r2SCAN+U predicts that BaBe2MnF8 in C2/m has a calculated smallest direct gap of 4.79 eV.